PBEsol predicts that CsTlClI [P4mm, tetragonal] (remark: without LO-TO splitting) has a highest Γ-point phonon frequency of 125 cm⁻¹.
PBEsol gives MgSi(010) [P-1, triclinic] (17.3 Å film) an E_surf of 0.80 J m-2.
PBEsol gives Hg2Zn2STe3 [Pm] a calculated highest occupied to lowest unoccupied eigenvalue gap of 0.000 eV.
SCAN predicts that neutral antisite S on the Te sublattice (STe) (site 1 of 2) in Pb4SnS2Te3 [C2/m, monoclinic] (30-atom cell, from the pure elements) (remark: doubtful: it includes the strain energy of another functional's geometry) has a defect formation energy of -0.47 eV.
In experiments on undoped Ag3SbS3 (R3c), the band gap is 1.9 eV (approximate). LDA gives a N atom occupying a S lattice site (NS) in pyrargyrite (Ag3SbS3) (1 in 12) a calculated largest energy gap near the Fermi level of 0.248 eV and a calculated highest occupied to lowest unoccupied eigenvalue gap of 0.000 eV.
LDA predicts that a sheet of WMoS2Se2 [Pm] (3 layers) has an E_vac − E_VBM of 5.34 eV.
AM05 predicts that Si3CGe2 [P3m1, trigonal] has a calculated highest occupied to lowest unoccupied eigenvalue gap of 0.000 eV.
PBEsol predicts that Ti3CrCN3(010) [Cm, monoclinic] (7.5 Å film) has a mean nearest-neighbour distance of 1.970 angstrom, a slab thickness between the outermost nuclei of 6.057 angstrom and a shortest interatomic distance of 1.837 angstrom.
PBEsol gives the (100) surface of ZrTiSi2 [Pmn21] (3.7 Å film) (remark: doubtful: it includes the strain energy of another functional's geometry) an E_surf of 2.12 J m-2.
PBEsol predicts that a neutral Au vacancy in Au2Cu [P-3m1] (27-atom cell, Au-rich) (remark: doubtful: it includes the strain energy of another functional's geometry) has a defect formation energy of 1.60 eV.
PBEsol predicts that SnSiO4 [I4_1md, tetragonal] has a direction-averaged hole mass mh (harmonic mean) of 1.372 m0.
HSE06@PBE predicts that antifluorite Mg2Ge(111) (14.8 Å film) has an electron affinity of 2.63 eV.